Calculated properties

DFT-r2SCAN gives a neutral W vacancy (site 5 of 6) in HfTiW14 in Cmmm (32-atom cell) a mean radial shift ⟨Δr⟩ of the defect's first neighbours (negative if inward) of -0.033 angstrom and a largest displacement magnitude among host-lattice atoms of 0.040 angstrom. DFT-r2SCAN predicts that the neutral palladium vacancy (VPd) (site 3 of 5) in Bi3Pd12Zr in #123 (32-atom host supercell) has a mean radial shift ⟨Δr⟩ of the defect's first neighbours (negative if inward) of -0.004 angstrom and a largest displacement magnitude among host-lattice atoms of 0.086 angstrom. DFT-r2SCAN predicts that a neutral Ag-on-Pt antisite (next to 12 Pt) in Pt7Ag in Fm-3m (32-atom cell) has a mean radial shift ⟨Δr⟩ of the defect's first neighbours (negative if inward) of 0.013 angstrom and a largest displacement magnitude among host-lattice atoms of 0.013 angstrom. DFT-r2SCAN gives a neutral O vacancy in Zr6NO in P-31c (32-atom cell) a mean radial shift ⟨Δr⟩ of the defect's first neighbours (negative if inward) of 0.026 angstrom and a largest displacement magnitude among host-lattice atoms of 0.055 angstrom. DFT-r2SCAN gives the neutral iridium vacancy (VIr) in Ga4InIrY in #123 (28-atom host supercell) a mean radial shift ⟨Δr⟩ of the defect's first neighbours (negative if inward) of -0.103 angstrom and a largest displacement magnitude among host-lattice atoms of 0.105 angstrom. DFT-r2SCAN gives the neutral gold vacancy (VAu) (3-fold site) in Au4InP10 in #160 (30-atom host supercell) a mean radial shift ⟨Δr⟩ of the defect's first neighbours (negative if inward) of -0.086 angstrom and a largest displacement magnitude among host-lattice atoms of 0.404 angstrom. DFT-r2SCAN gives neutral antisite iron on the palladium sublattice (FePd) in Co2FeNi4Pd in #115 (32-atom host supercell) a mean radial shift ⟨Δr⟩ of the defect's first neighbours (negative if inward) of -0.033 angstrom and a largest displacement magnitude among host-lattice atoms of 0.045 angstrom. DFT-r2SCAN gives a neutral O vacancy (site 8 of 9) in TiNbO4 in Cm (36-atom cell) a mean radial shift ⟨Δr⟩ of the defect's first neighbours (negative if inward) of -0.239 angstrom and a largest displacement magnitude among host-lattice atoms of 0.472 angstrom.